{"compound": "amorphous In-Ga-Zn-O (In:Ga:Zn = 5:1:3)", "system": "O atom (bonded to 1 In, 1 Ga and 2 Zn; 3.93 Å from the defect) at interstitial H (charge -1; as a hydroxyl; nearest metals Ga at 2.3 Å, Zn at 2.4 Å, In at 2.7 Å, Zn at 2.8 Å and In at 2.9 Å)", "method": "HSE06 on r2SCAN geometries", "remark": "such values missed their lab check; a learned potential made the glass; it may ionize in a larger cell; metals trap two of the electrons, and in HSE06 such forms are almost never as stable as charge +1; includes a lasting rearrangement of the glass", "oxygen-17 quadrupolar coupling C_Q [MHz]": -1.66}
{"compound": "a-GaZnO (Ga:Zn = 1:5)", "system": "O atom (bonded to 4 Zn at 1.91 to 2.49 Å), undefected host, quenched structure no. 7", "method": "LAK on r2SCAN geometries", "remark": "such values missed their lab check; a learned potential made the glass", "oxygen-17 quadrupolar coupling C_Q [MHz]": -4.31}
{"compound": "a-InZnO (In:Zn = 2:1)", "system": "O atom (bonded to 3 In and 1 Zn; 3.06 Å from the defect) at interstitial H (charge -1; as a hydroxyl; nearest metals Zn at 2.2 Å, In at 2.3 Å, In at 2.4 Å, In at 2.6 Å and Zn at 2.7 Å)", "method": "HSE06 on r2SCAN geometries", "remark": "such values missed their lab check; a learned potential made the glass; it may ionize in a larger cell; metals trap two of the electrons, and in HSE06 such forms are almost never as stable as charge +1; includes a lasting rearrangement of the glass; the sign means little, as η is near 1", "oxygen-17 quadrupolar coupling C_Q [MHz]": 1.88}
{"compound": "amorphous In-Ga-Zn oxide (In:Ga:Zn = 3:2:1)", "system": "O atom (bonded to 2 Ga and 1 Zn; 3.59 Å from the defect) at interstitial H (charge -1; as a hydroxyl; nearest metals In at 2.5 Å, In at 2.6 Å, Ga at 2.6 Å, In at 2.6 Å and In at 2.8 Å)", "method": "r2SCAN", "remark": "such values missed their lab check; a learned potential made the glass; it may ionize in a larger cell; metals trap two of the electrons, and in HSE06 such forms are almost never as stable as charge +1", "oxygen-17 quadrupolar coupling C_Q [MHz]": 5.28, "quadrupolar asymmetry": 0.75}
{"compound": "amorphous Ga-Zn oxide (Ga:Zn = 1:1)", "system": "O atom (bonded to 2 Ga and 2 Zn; 2.96 Å from the defect) at an O vacancy holding one H (charge +1; as H on metal; the missing O was bonded to 2 Ga and 1 Zn; nearest metals Ga at 1.8 Å, Zn at 2.0 Å, Ga at 3.1 Å, Ga at 3.5 Å and Zn at 3.6 Å)", "method": "HSE06 on r2SCAN geometries", "remark": "such values missed their lab check; a learned potential made the glass", "oxygen-17 quadrupolar coupling C_Q [MHz]": -4.15}
{"compound": "a-InGaO (In:Ga = 3:1)", "system": "O atom (bonded to 2 In and 1 Ga; 2.65 Å from the defect) at interstitial H (charge +1; as a hydroxyl; nearest metals Ga at 2.2 Å, In at 2.6 Å, In at 3.0 Å, Ga at 3.1 Å and In at 3.2 Å)", "method": "LAK on r2SCAN geometries", "remark": "such values missed their lab check; a learned potential made the glass", "oxygen-17 quadrupolar coupling C_Q [MHz]": 4.05}
{"compound": "amorphous In2O3", "system": "O atom (bonded to 4 In at 2.09 to 2.32 Å), defect-free, quenched sample 6", "method": "r2SCAN with semicore states", "remark": "such values missed their lab check; a learned potential made the glass", "oxygen-17 quadrupolar coupling C_Q [MHz]": 5.06}
{"compound": "a-InGaO (In:Ga = 1:5)", "system": "O atom (bonded to 1 In and 2 Ga at 1.85 to 2.01 Å), undefected host, quenched structure no. 5", "method": "r2SCAN with semicore states", "remark": "such values missed their lab check; a learned potential made the glass", "oxygen-17 quadrupolar coupling C_Q [MHz]": 5.15}
{"compound": "amorphous In-Ga-Zn-O (In:Ga:Zn = 5:1:6)", "system": "O atom (bonded to 1 In and 3 Zn at 1.88 to 2.18 Å), undefected host, quenched structure no. 5", "method": "LAK on r2SCAN geometries", "remark": "such values missed their lab check; a learned potential made the glass", "oxygen-17 quadrupolar coupling C_Q [MHz]": 1.56}
{"compound": "a-InGaO (In:Ga = 1:2)", "system": "O atom (bonded to 3 Ga; 3.97 Å from the defect) at an O vacancy holding two H (charge +2; as one H on metal and a hydroxyl; the missing O was bonded to 2 Ga; nearest metals Ga at 1.8 Å, Ga at 2.0 Å, Ga at 2.7 Å, In at 3.3 Å and In at 3.5 Å)", "method": "HSE06 on r2SCAN geometries", "remark": "such values missed their lab check; a learned potential made the glass", "oxygen-17 quadrupolar coupling C_Q [MHz]": 5.93}
{"compound": "amorphous In-Ga-Zn oxide (In:Ga:Zn = 1:3:6)", "system": "O atom (bonded to 1 In and 4 Zn at 1.96 to 2.60 Å), defect-free, quenched sample 5", "method": "r2SCAN with semicore states", "remark": "such values missed their lab check; a learned potential made the glass", "oxygen-17 quadrupolar coupling C_Q [MHz]": 1.34}
{"compound": "amorphous Ga2O3 (a-Ga2O3)", "system": "O atom (bonded to 3 Ga; 2.89 Å from the defect) (the higher in coupling of 2 such) at interstitial H (charge -1; as a hydroxyl; nearest metals Ga at 2.5 Å, Ga at 2.6 Å, Ga at 2.9 Å, Ga at 3.2 Å and Ga at 3.2 Å)", "method": "HSE06 on r2SCAN geometries", "remark": "such values missed their lab check; a learned potential made the glass; it may ionize in a larger cell; metals trap two of the electrons", "oxygen-17 quadrupolar coupling C_Q [MHz]": 6.14}